Calculated properties

NiV2O6 (P-1) / r2SCAN+U (remark: the magnetic order is undecided) / magnetic moment per atom: 0.22 μ_B/atom
HfO(CO3) (P21/c) / r2SCAN+rVV10 / magnetic moment per atom: 0.00 μ_B/atom
Ba2SrAl2N4 (P2/c) / r²SCAN / magnetic moment per atom: 0.00 μ_B/atom
C (Fd-3m) / r2SCAN+rVV10 / magnetic moment per atom: 0.00 μ_B/atom
Zn2SiO4-III / r²SCAN / magnetic moment per atom: 0.00 μ_B/atom
NiBBi (P4/nmm) / r2SCAN+rVV10 / magnetic moment per atom: 0.00 μ_B/atom
Au2RuSe3 (Pca21) / r2SCAN+rVV10 / magnetic moment per atom: 0.00 μ_B/atom
AgMn2GaTe4 (C2) / r2SCAN+rVV10 / magnetic moment per atom: 0.00 μ_B/atom
CoGeMo2Se6 (Pm) / r2SCAN+rVV10 / magnetic moment per atom: 0.00 μ_B/atom
GaRhF6 (R32) / r²SCAN / magnetic moment per atom: 0.00 μ_B/atom
RbKS2 (P-62m) / r2SCAN+rVV10 / magnetic moment per atom: 0.00 μ_B/atom
Ni3CoV4Te8 (Pm) / r2SCAN+rVV10 (remark: the magnetic order is undecided) / magnetic moment per atom: 0.00 μ_B/atom
Mg3P2 (P-3m1) / r2SCAN+rVV10 / magnetic moment per atom: 0.00 μ_B/atom
Pr2Cd3Sb4 (Pnma) / r2SCAN+rVV10 (remark: 4f moments left out) / magnetic moment per atom: 0.00 μ_B/atom
Pt3GeSe5 (Pnma) / r2SCAN+rVV10 / magnetic moment per atom: 0.00 μ_B/atom
MgHg3O4 (P-1) / r2SCAN+rVV10 / magnetic moment per atom: 0.00 μ_B/atom